BaAgInP2 [C2/m], neutral Ba vacancy, 30-atom cell, from the pure elements / SCAN+rVV10 (remark: doubtful: it includes the strain energy of another functional's geometry) / energy of formation 4.3 eV
Zr2N2O [I4/mmm], neutral vacancy on the N sublattice, 25-atom cell, μ_i = μ_i(pure element) / optPBE-vdW (remark: doubtful: it includes the strain energy of another functional's geometry) / energy of formation 3.9 eV